According to LDA, Ge substituting for Bi in Rb2LaBiSe4 (P2/m) (1 in 4) (remark: doubtful: the moment doesn't fit the electron count, so bands are partly filled on this k-mesh) has a net spin moment of the cell of 0.556 μB and a largest spin moment on one atom of 0.075 μB.
According to BLYP, a Bi<sub>Si</sub> center in SiP<sub>2</sub>O<sub>7</sub> (P2<sub>1</sub>/c) (1 in 4) has a net spin moment of the cell of 0.994 μB and a largest spin moment on one atom of 0.211 μB.
At the PBEsol level, a Se<sub>Br</sub> center in a sheet of Sc<sub>2</sub>O<sub>2</sub>ClBr (1 in 4) shows a net spin moment of the cell of 1 μB and a largest spin moment on one atom of 0.610 μB.
At the optB86b-vdW level, a Te<sub>As</sub> center in Ga<sub>2</sub>In<sub>2</sub>AsSb<sub>3</sub> (P3m1) (1 in 4) (remark: doubtful) shows a net spin moment of the cell of 0.002 μB and a largest spin moment on one atom of 0.000 μB.
According to PBEsol, a neutral F vacancy (3-fold site) in BiF3 (Pnma) (32-atom cell) (remark: doubtful) has a net spin moment of the cell of 0.111 μB and a largest spin moment on one atom of 0.008 μB.
At the LDA level, a Cl<sub>Se</sub> center (site 3 of 7) in ordered GaTe<sub>0.125</sub>Se<sub>0.875</sub> (P1) (1 in 14) (remark: doubtful: the moment doesn't fit the electron count, so bands are partly filled on this k-mesh) shows a net spin moment of the cell of 0.548 μB and a largest spin moment on one atom of 0.061 μB.
According to LDA, C on the N site (site 3 of 3) in PbN3Br (Pnma) (1 in 24) has a net spin moment of the cell of 1 μB and a largest spin moment on one atom of 0.321 μB.
According to MN15-L, a neutral Sn vacancy in Al2SnO5 (Cmcm) (48-atom cell) has a net spin moment of the cell of 4 μB and a largest spin moment on one atom of 0.739 μB.
At the PBEsol level, Si substituting for P in LaCrP2O8 (P-3) (1 in 6) shows a net spin moment of the cell of 8 μB and a largest spin moment on one atom of 2.192 μB.
At the HSE06 level, As substituting for O (next to 4 Cu) in Ag2Cu2O3 (Fddd) (1 in 12) shows a net spin moment of the cell of 3 μB and a largest spin moment on one atom of 0.672 μB.
At the r²SCAN+D3(BJ) level, a Mn<sub>In</sub> center (next to 1 In and 3 S) in Ga<sub>2</sub>In<sub>2</sub>SSe<sub>3</sub> (P3m1) (1 in 8) shows a net spin moment of the cell of 3.996 μB and a largest spin moment on one atom of 4.140 μB.
At the vdW-DF2 level, a neutral V<sub>Cd</sub> center (site 2 of 2) in BiCd<sub>2</sub>YO<sub>6</sub> (R3) (30-atom cell) shows a net spin moment of the cell of 1.999 μB and a largest spin moment on one atom of 0.407 μB.